DFT results

W2YLiO8 (P2/c), V_O[0] (site 4 of 4), 48-atom supercell, elemental reference states by GGA-PBEsol -> energy of formation 5.12 eV
SnInHf4 (P4/mcc) by HSEsol -> density of states N(E) averaged over approximately E_F ± 0.4 eV 0.541 states/eV per atom
HfY5N6 (C2/m), V_Y[0] (site 1 of 3), 36-atom supercell, elemental reference states by HSE (remark: doubtful: it includes the strain energy of another functional's geometry) -> energy of formation 4.59 eV
ordered Cd0.75Zn0.25S (R3m), (11-20) facet, 6.0-Å-thick slab by r²SCAN -> conduction band minimum below the vacuum level 3.86 eV
ordered W0.5Mo0.5Al (P4mm), (110) facet, 11.4-Å-thick slab by DFT-LDA (remark: doubtful: it includes the strain energy of another functional's geometry) -> surface energy per unit area 2.14 J/m^2
ZnCoY2 (Fm-3m), (110) facet, 7.2-Å-thick slab by DFT-LDA -> calculated E_gap 0.00 eV
LaSbP2 (Cm), (010) surface, 15.9 Å film by HSE (remark: doubtful: the cells may differ in a second way, such as a distortion that only some of them made, so their differences needn't come from the stated change) -> calculated E_gap 0.24 eV
Sn3GaRh4La2 (P-4m2), V_Sn[0] (5-fold site), 30-atom supercell, elemental reference states by PET-OMAD-S (machine-learned potential) -> energy of formation 1.85 eV
ScYN2 (Pmmm) by SCAN -> directionally averaged hole effective mass (harmonic mean) 0.366 m0
Al4Ni3CoMn8 (P-43m) by HSE (remark: doubtful) -> maximum local spin moment 3.915 Bohr magnetons
YSc4 (C2/m), neutral Sc vacancy, 30-atom cell by HSE -> density of states N(E) averaged over approximately E_F ± 0.4 eV 1.337 states/eV per atom
Ga2AlIn2As4Sb (Cm) by PET-OMat-S+D3(BJ) (machine-learned potential) -> polycrystalline longitudinal sound velocity 4.384 km s⁻¹, transverse sound velocity v_t of the polycrystalline aggregate 2.439 km s⁻¹, Debye temperature from elastic constants 272.2 K